First-principles data

Ga2Al5Sb7 in No. 160, neutral V_Al (site 4 of 5), 42-atom host supercell
functional: DFT-HSE06
theoretical electronic gap between occupied and empty levels: 0.000 eV

Cu2ZnSnS4 in No. 82, Ta_Zn, 1-in-5 replacement
functional: optB86b-vdW
theoretical electronic gap between occupied and empty levels: 0.000 eV

Sr3GeO in No. 74, Bi_Ge, 1-in-8 replacement
functional: DFT (LDA)
theoretical electronic gap between occupied and empty levels: 0.000 eV

In7Te10 in R32, Ni substituting for In (site 1 of 3), 1 in 14
functional: DFT-HSE06
theoretical electronic gap between occupied and empty levels: 0.183 eV
maximum site-projected spin moment: 1.057 μB

Al5NAs3Sb in No. 8
functional: DFT-PBEsol
theoretical electronic gap between occupied and empty levels: 0.000 eV

ordered LiCdP0.5Sb0.5 in No. 160, neutral Li_Cd (next to 6 Li, 3 P and 1 Sb), 24-atom host supercell
functional: DFT-PBEsol
theoretical electronic gap between occupied and empty levels: 0.000 eV

KGa in Pnma
functional: MS0
theoretical electronic gap between occupied and empty levels: 0.000 eV

Sn2As2Te5 in No. 164
functional: DFT-r2SCAN
theoretical electronic gap between occupied and empty levels: 0.166 eV

ZnSnSb2 in I-42d, Be substituting for Zn, 1 in 8
functional: DFT-PBEsol
theoretical electronic gap between occupied and empty levels: 0.000 eV

6H-SiC in P63mc, Mo substituting for Si (site 3 of 3), 1 in 24
functional: HISS
theoretical electronic gap between occupied and empty levels: 1.904 eV
net μ_spin per cell: 2 μB
maximum site-projected spin moment: 1.207 μB

AgInSe2 in R-3m, Pb substituting for Ag, 14.3% Pb
functional: SOGGA
theoretical electronic gap between occupied and empty levels: 0.000 eV

SrS2 in No. 15, P_S, 1-in-16 replacement
functional: HISS
theoretical electronic gap between occupied and empty levels: 1.511 eV
net μ_spin per cell: 1 μB
maximum site-projected spin moment: 0.312 μB

ordered Si0.5Ge0.5 in No. 25
functional: GFN1-xTB (tight binding)
theoretical electronic gap between occupied and empty levels: 0.087 eV

Ga3Al2N2P3 in No. 8
functional: DFT-PBEsol
theoretical electronic gap between occupied and empty levels: 0.097 eV

Tl2Cu2HfSe4 in No. 12, neutral V_Tl, 27-atom host supercell
functional: DFT-PBEsol
theoretical electronic gap between occupied and empty levels: 0.000 eV

WSTe in No. 8, Cl_Te (site 2 of 4), with 12.5% chlorine
functional: TM
theoretical electronic gap between occupied and empty levels: 0.000 eV

B-type Sc2O3 in C2/m, Cu substituting for Sc (site 2 of 3), 1 in 12
functional: MN15
theoretical electronic gap between occupied and empty levels: 4.300 eV

HgGa2S2Se2 in No. 5, neutral V_Ga (site 2 of 2), 35-atom host supercell
functional: HSEsol
theoretical electronic gap between occupied and empty levels: 1.135 eV
net μ_spin per cell: 1 μB
maximum site-projected spin moment: 0.332 μB

CuSO3 in C2/m, Se substituting for O (2-fold site), 1 in 18
functional: HSE06+D3(BJ)
theoretical electronic gap between occupied and empty levels: 2.408 eV
net μ_spin per cell: 0.000 μB
maximum site-projected spin moment: 0.737 μB

ReSTe in I-4m2, Co substituting for Re, 1 in 8
functional: DFT-HSE06
remark: doubtful: the moment doesn't fit the electron count, so bands are partly filled on this k-mesh
theoretical electronic gap between occupied and empty levels: 0.000 eV
net μ_spin per cell: 1 μB
maximum site-projected spin moment: 1.845 μB

ordered Cd0.4Hg0.6S0.2Te0.8 in No. 8
functional: DFT-HSE06
theoretical electronic gap between occupied and empty levels: 0.144 eV

Ag2GeSiTe4 in Fmm2, In substituting for Ge, 1 in 4
functional: DFT-HSE06
theoretical electronic gap between occupied and empty levels: 0.000 eV

pyrite-type PdN2, vanadium-for-Pd substitution, 1-in-16 replacement
functional: r2SCAN+D3(BJ)
remark: doubtful: the moment doesn't fit the electron count, so bands are partly filled on this k-mesh
theoretical electronic gap between occupied and empty levels: 0.000 eV

Ga2SnTe in No. 122
functional: r2SCAN-L
theoretical electronic gap between occupied and empty levels: 0.069 eV